Computed values

When WOCl4 (I4) is measured, the formation enthalpy is -671.1 kJ/mol (tetragonal, 298 K). Calculations on WOCl4 (space group I4) with r²SCAN+D4 yield a ΔEf of -1.43 eV atom⁻¹.
With r²SCAN+rVV10, we obtain for Mg5TaO3N3 (space group P31m) a ΔEf of -2.06 eV atom⁻¹.
Calculations on SbPSO7 (space group P1) with r²SCAN yield a ΔEf of -1.69 eV atom⁻¹.
Calculations on Rb4ZnBeO4 (space group I222) with HSE06 yield a ΔEf of -1.45 eV atom⁻¹.
With r²SCAN, we obtain for AgCd(NO2)3 (space group R3) a ΔEf of -0.30 eV atom⁻¹.
With r²SCAN+rVV10, we obtain for CsRh(SeO4)2 (space group P-3) a ΔEf of -1.02 eV atom⁻¹.
With r²SCAN+U, we obtain for RbLiO (space group Pnma) a ΔEf of -1.57 eV atom⁻¹.
Calculations on VMo2P (space group I-42m) with r²SCAN yield a ΔEf of -0.47 eV atom⁻¹.